[r2SCAN] ScMn2Al5 (space group I4/mmm), (001) facet: chlorine adsorption energy calculated with the r²SCAN functional = -1.985 eV
[r2SCAN] LiMg2 (space group P-3m1), (0001) facet, slab: large: chlorine adsorption energy calculated with the r²SCAN functional = -2.90 eV, r²SCAN adsorption energy of OH = -2.32 eV, r²SCAN adsorption energy difference ΔE_Cl − ΔE_OH = -0.586 eV
[r2SCAN] Ti8N5 (space group P-4m2) (remark: −2.98 eV on another face): chlorine adsorption energy calculated with the r²SCAN functional = -2.702 eV
[r2SCAN] Ni3Cu7 (space group R-3m), (0001) surface, slab: large: chlorine adsorption energy calculated with the r²SCAN functional = -1.14 eV, r²SCAN adsorption energy of OH = 0.00 eV, r²SCAN adsorption energy difference ΔE_Cl − ΔE_OH = -1.141 eV
[r2SCAN] Mg3Au2Ga3 (space group Cmcm), (114) facet: chlorine adsorption energy calculated with the r²SCAN functional = -1.72 eV
[r2SCAN] Ti3N2 (space group R-3c): chlorine adsorption energy calculated with the r²SCAN functional = -2.881 eV